Computed values

Q: What does PBE give for Pd4GeSi3 (Cmc21)?
A: The density of states within about 0.4 eV of the Fermi energy is 0.272 states/eV per atom.

Q: What does LDA give for BiVTe4 (Pmn2_1) (using the BiTaTe4 cell parameters)?
A: The density of states within about 0.4 eV of the Fermi energy is 0.717 states/eV per atom, the spin polarization near the Fermi level is 41.33 % and the largest local magnetic moment (spin contribution) is 1.374 μB.